Crystal	Space group	Case	Functional	Remark	Density of states N(E) averaged over approximately EF ± 0.2 eV [states/eV per atom]
β-Po(10-10)	-	12.4 Å film	GGA-PBEsol	-	0.349
IrNi3CuAl5(110)	#99	6.2 Å film	HISS	-	0.333
Mg2LaSnGe	I4mm	(100) surface, 11.0 Å film	LDA	doubtful	0.526
MoNiP(010)	#62	10.9 Å film	HSEsol	-	0.328
LaCuIn	#189	-	HSE06	-	0.488
ZrAu2	I4/mmm	(100) surface, 3.5 Å film	GGA-PBEsol	-	0.821
SrCaSi4(100)	#119	6.5 Å film	HSE03+SOC	-	0.372
HfTiAuN	Cmcm	(001) surface, 8.6 Å film	rev-vdW-DF2	-	0.558